Calculated properties

crystal & space group & case & theory & remark & result \\
\hline
second transition state in the aqueous cleavage of the Si-O bond of SiF3-OSi(CH3)3 (a cluster model of a silylated oxide or low-k film) by F⁻ & - & 3 further explicit waters, etchant at 1 mol/L, associative path; at this point: Si-O forms & B3LYP-D4/C-PCM & - & Si–O distance to the leaving group 1.635 angstrom; absolute value of the imaginary frequency 70 cm⁻¹; Si-O distance (forming bond) 2.989 angstrom; angle between the incoming and leaving groups at the reaction center 178 ° \\
MoO(CH$_3$)Cl$_2$_ads on molybdenum (110) & - & - & optB88-vdW//rev-vdW-DF2 & the same calculation in rev-vdW-DF2 missed its lab check; a bond is so stretched that an adsorbate may be little more than its pieces; some starts fell apart, so it may be short-lived & energy of formation from Mo(s), CH$_4$(g), HCl(g), H$_2$O(g) and H$_2$(g) -4.04 eV \\
amorphous mixed oxide of indium, gallium and zinc in the atomic proportions 1:1:2 & - & Zn atom (bonded to 5 O at 1.94 to 2.43 Å), defect-free, melt-quenched sample 3 & r2SCAN with semicore states & such values missed their lab check; a learned potential made the glass & ⁶⁷Zn quadrupole coupling constant (C_Q) -26.1 MHz \\
pre-reactive complex for the protonolysis reaction InCl$_3$ + HI → InCl$_2$I + HCl in the gas phase & - & spin singlet & PW6B95-D3(BJ)//ωB97X-D3(BJ) & not checked against measurements & ΔH(298 K) relative to separated reactants -31.3 kJ/mol \\
Cu self-adatom on Cu(100) with 25 at.% In in the outermost layer & - & - & PBEsol & not checked against measurements; the adatom is metastable, as it's lower once it enters or rearranges the surface; the added element's arrangement is assumed & lowest hopping diffusion barrier 0.544 eV; barrier for replacement of a surface-layer atom by the adatom (exchange process) 0.300 eV \\
the gas-phase ion-pair formation e⁻ + GeHMe → GeMe⁺ + H⁻ + e⁻ & - & - & ωB97M-V//ωB97X-D3(BJ) & not checked against measurements & reaction threshold energy from thermochemistry at 0 K 9.02 eV \\
the reaction CH2CCH2* → CH2CCH* + H* on Al-terminated RuAl(100) & - & - & harmonic transition-state theory on RPBE//rev-vdW-DF2 & - & log10(k$_f$/s⁻¹) at 200 °C -0.8; log10(k$_f$/s⁻¹) at 300 °C 1.6; log10(k$_f$/s⁻¹) at 400 °C 3.3; log10 of the reverse reaction rate per site in s⁻¹ at unit coverages and 300 °C 5.1; log10 of the reactive sticking coefficient at 300 °C -6.3 \\
the gas-phase dissociative ionization e⁻ + SiMe3(OEt) → SiMe2(OEt) + CH3⁺ + 2 e⁻ & - & - & r2SCAN-D4//ωB97X-D3(BJ) & not checked against measurements & reaction threshold energy from thermochemistry at 0 K 13.81 eV \\
amorphous HfO$_2$ with 6.7×10¹⁴ OH/cm² & - & reaction [C5H7O2]* + Ru(EtCp)2 → EtCp* + [C5H7O2]Ru(EtCp)* (Ru(EtCp)2 = bis(ethylcyclopentadienyl)ruthenium) at a full inhibitor layer of acetylacetone (enol) (bound by Hacac + OH* → C5H7O2* + H2O; 3.3 per nm²), lateral cell area: 1.19 nm² & optB88-vdW//r2SCAN+rVV10 & not checked against measurements; crowded by its periodic images; from a constrained structure, not a true saddle; one patch of a glass that a learned potential made & barrier height measured from the adsorbed state 4.46 eV \\
4H-SiC & - & B$_{\mathrm{Si}}$-Vac$_{\mathrm{C}}$ pair, 4H polytype, charge -1, C1 symmetry, local vibrational mode: the highest of 2, mostly of atoms other than the defect's B, in a phonon gap & PBEsol at r2SCAN's lattice & its lab check passed, but had no case like this & ω$_{harm}$ 699 cm⁻¹ \\
bare W(110) & - & reaction [CH2O]* + HfCp2Me2 → Me* + [CH2O]Hf(C5H5)2Me* (HfCp2Me2 = bis(cyclopentadienyl)dimethylhafnium) at a full inhibitor layer of trimethoxy(propyl)silane (bound by Si(nPr)(OMe)3 → SiC5H13O2* + CH2O* + ½ H2; 2.0 per nm²), 1.48 nm² cell, gas at 10 Pa & transition-state theory on r2SCAN+rVV10 & not checked against measurements; an unconfirmed saddle; the product can fall back, so it assumes a further step that takes 1 s; with estimated vibrations & log10(net TOF / s⁻¹) at 150 °C, without competing reactions -17.6; log10(net TOF / s⁻¹) at 250 °C, without competing reactions -17.4; log10(net TOF / s⁻¹) at 350 °C, without competing reactions -17.2 \\
Sb-substituted ZnO (P63mc, Zn-site dopant fraction 1.39%, dopant density 5.9×10²⁰ cm⁻³) & - & regular array of uncharged dopant atoms, r2SCAN-optimized cell of the undoped host, site point group 3m, spin-orbit effects omitted & r2SCAN & the same calculation in HSE06 missed its lab check; another form is close in energy, and other methods may prefer it & Drude effective mass in the c direction of the dopant-free host with the same number of electrons in rigid bands 0.385 m_0; optical effective mass normal to c of the undoped host at the same electron density in the rigid-band approximation 0.401 m_0 \\
pristine Ru(0001) & - & reaction Hf(NMe2)4 → Hf(NMe2)3* + NMe2* (Hf(NMe2)4 = tetrakis(dimethylamido)hafnium) at a full inhibitor layer of CF3COOH (bound by CF3COOH → C2O2F3* + ½ H2; 6.3 per nm²), less one molecule per cell,, 1.57 nm² supercell, gas pressure 10 Pa & transition-state theory on r2SCAN+rVV10 & not checked against measurements; the adsorbed precursor is ionized, so this holds only at about one per cell; the inhibitors move aside, over an unknown barrier; with estimated vibrations & log₁₀ of the Arrhenius prefactor for the surface reaction starting from the adsorbed state, in s⁻¹, at 250 °C 8.6; base-10 logarithm of the unimolecular rate constant from the adsorbed state in s⁻¹ at 250 °C -6.1 \\
amorphous In-Ga-Zn oxide (In:Ga:Zn = 4:2:3) & - & O atom (bonded to 2 In and 2 Zn at 1.91 to 2.28 Å), defect-free, quenched sample 5 & r2SCAN with semicore states & such values missed their lab check; a learned potential made the glass & ¹⁷O quadrupolar coupling constant C_Q 2.11 MHz \\
gas-phase dissociative ionization e⁻ + PdCp(OH) → PdCp + OH⁺ + 2 e⁻ & - & - & r2SCAN-D4//ωB97X-D3(BJ) & not checked against measurements; a ground state's spin is unsure; a structure keeps a stray imaginary mode & reaction threshold energy from thermochemistry at 0 K 16.06 eV \\
Zr$_3$O & No. 182 & r²SCAN geometry & LAK + Boltzmann transport with a constant relaxation time & the same calculation in r2SCAN missed its lab check on Hall coefficients for a constant mean free path; a component's sign depends on the scattering that is assumed; so anisotropic that a polycrystal's value can lie far from the mean & ordinary low-field Hall coefficient R$_H$ for B ∥ a at 295 K (negative for electrons) -1.05 ×10⁻¹⁰ m³/C; ordinary part of the weak-field Hall coefficient at 295 K for H//c (R$_H$ < 0 if electron-like) 8.66 ×10⁻¹⁰ m³/C; ordinary Hall coefficient R$_0$ in the weak-field limit at 295 K, averaged over directions (negative for electron-like carriers) 2.19 ×10⁻¹⁰ m³/C \\